Computed values

When AlIn4P4Sb in P1 is calculated with HISS, the empirically estimated Vickers hardness is 5.860 GPa, the polycrystalline longitudinal sound velocity is 5.132 km s⁻¹, the polycrystalline transverse sound velocity is 2.864 km s⁻¹ and the Debye temperature derived from elastic moduli is 321.7 K.

When Nb2Fe in P-3m1 is calculated with HSE12s, the calculated Eg is 0.0 eV.